crystal  symmetry  functional  Fröhlich αe  Fröhlich polaron binding energy for electrons [meV]  Fröhlich αh  binding energy of the large hole polaron [meV]  mean LO-phonon energy ELO [meV]  ε∞ (polaron model input)
NaSrP  Pnma  r²SCAN  1.37  44.6  1.62  53.0  32  6.71